First-principles data

Task: estimate the r2SCAN result for the (101) surface of MoNi4 in I4/m (11.9 Å film).
Answer: mean nearest-neighbor separation 2.444 angstrom, height difference between the highest and lowest nuclei in the film 11.11 angstrom and shortest interatomic contact 2.396 angstrom

Q: What does HSE06 give for the (110) surface of Fe4Ir in I4/m (4.6 Å film)?
A: The electronic DOS in a window of about ±0.2 eV centered on the Fermi energy is 0.353 states/eV per atom, the spin polarisation of the electronic states near the Fermi level is -21.78 % and the largest atomic spin magnetic moment is 3.407 μB.

Q: What does r2SCAN+D3(BJ)-ATM give for Hf3ZrSe6Te2 in P2/m?
A: The electronic DOS in a window of about ±0.4 eV centered on the Fermi energy is 0.126 states/eV per atom.

Task: estimate the r2SCAN+rVV10 result for 1T-tin(IV) selenide in No. 164.
Answer: unit-cell parameter a 3.829 angstrom and c lattice constant 6.235 angstrom
When SnSe2 (P-3m1) is measured, a = 3.811 Å (CdI2 type (C6)).

Q: What does PBEsol give for Al1 Mn5 in No. 65?
A: The net spin moment is 0.56 μB per atom.

Q: What does PBEsol give for tetragonal Heusler FeRh$_2$Sn?
A: The V/N is 14.6 Å³/atom.

Task: estimate the HSE06 result for a (11$\bar{2}$0)-oriented surface of ordered Ga$_{0.4}$Al$_{0.6}$P in No. 160 (3.9 Å thick).
Answer: mean nearest-neighbor separation 2.281 angstrom, height difference between the highest and lowest nuclei in the film 2.291 angstrom and shortest interatomic contact 2.280 angstrom

Task: estimate the r2SCAN result for a Ti-on-Sn substitution in Ba3 O9 Sc1 Sn2 in No. 164 (1 out of 6).
Answer: spin polarisation of the electronic states near the Fermi level -37.51 % and largest atomic spin magnetic moment 0.162 μB

Q: What does TASK give for a (10$\bar{1}$0)-oriented surface of Al1 Pt5 in No. 189 (12.4 Å thick)?
A: The work function is 5.01 eV.

Task: estimate the r2SCAN result for Rh16Al15Sb in Fm-3m.
Answer: electronic DOS in a window of about ±0.4 eV centered on the Fermi energy 0.454 states/eV per atom

Q: What does vdW-DF2 give for a (001) slab of Ca3 In2 Mg2 (~10 Å thick, indexed on the ordered crystal's axes, outermost Ca replaced by Ba)?
A: The work function is 2.69 eV.

Q: What does MS-PBEl give for a 2D slab of Re1 S4 W1 in No. 8 (2-layer)?
A: The electronic DOS in a window of about ±0.2 eV centered on the Fermi energy is 0.479 states/eV per atom.

Task: estimate the vdW-DF2 result for a vanadium-on-Ir substitution in L12 TiIr$_3$ in No. 221 (1 out of 24) (remark: doubtful: it includes the strain energy of another functional's geometry).
Answer: ΔE$_{sub}$ 0.10 eV

Q: What does HSE03 give for the (100) surface of MgAg2Cu in I4/mmm (6.0 Å film)?
A: The electronic DOS in a window of about ±0.2 eV centered on the Fermi energy is 0.297 states/eV per atom.

Task: estimate the r2SCAN result for neutral interstitial In in Ca5 In1 in No. 123 (24 atoms per supercell).
Answer: maximum host-atom displacement Δr$_{max}$ 0.253 angstrom

Q: What does optB88-vdW give for the (10-10) surface of GaAl2P3 in P31m (11.6 Å film)?
A: The E$_{vac}$ − E$_{CBM}$ is 4.16 eV.